Simulation summary

1. Na2Sr2Pd (space group I4/mmm): r2SCAN formation energy per atom -0.23 eV atom⁻¹
2. TlRe3Se4Cl2 (space group P-1): r2SCAN+rVV10 density 8.09 g/cc, signed distance to the hull of all other phases (positive above) -2 meV per atom, cohesion energy 4.70 eV atom⁻¹
3. calcite-type aluminum orthoborate: HSE06 computed energy band gap 7.95 eV
4. DyTaO4 (space group P2/c): r2SCAN modulus of rigidity 79 GPa, Young modulus 204 GPa; vs experiment: DyTaO4 (phase not stated): Young's modulus 135.45 GPa